DFT results

| Compound | Symmetry | System | Functional | Remark | Density of states within about 0.4 eV of the Fermi level [states/eV per atom] |
|---|---|---|---|---|---|
| HfNb3WC5 | R3m | V substituting for Hf, 1 in 4 | r2SCAN-L | doubtful: the cells may differ in a second way, such as a distortion that only some of them made, so their differences needn't come from the stated change | 0.373 |
| Rh3Pt13 | Amm2 | neutral Pt vacancy (site 2 of 7), 32-atom cell | LAK | - | 1.483 |